{"formula": "tetragonal ScMg2", "sg": "I4/mmm", "xc": "r2SCAN", "V/N [Å3/atom]": 23.0}